- otherwise H-covered Si(111), band of the bend of SiH bonded to three Si (6 modes per cell) at the reacting site after the step SiH2Cl2(g) → SiHCl2* + H* (at two neighbouring top atoms (bare Si and bare Si)), 1.2 nm² cell: rev-vdW-DF2 (remark: not checked against measurements; the product may have lower forms) out-of-plane IR intensity per cell 0.1 km/mol